First-principles data

Within r²SCAN, CsTlCl3 [Fm-3m] is found to have a conduction-band effective mass of 0.31 m0.
ZnMgO2 [P3m1] (under biaxial strain of +0.75% in the (11-20) plane) was studied in PBEsol+D3, where its calculated Eg equals 1.81 eV. Experimentally, Mg0.5Zn0.5O (alloy) has a band gap of 4.5 eV (film, metastable solid solution).
GaScY2N4 [R-3m] (same cell size and shape as Y2ScInN4) was studied in PBE, where its lowest zone-center optical phonon frequency (negative if imaginary) equals -32.04 cm⁻¹.
Cr3NaCs2F12 [R-3m] was studied in PBE+U, where its maximum local spin moment equals 2.900 μ_B.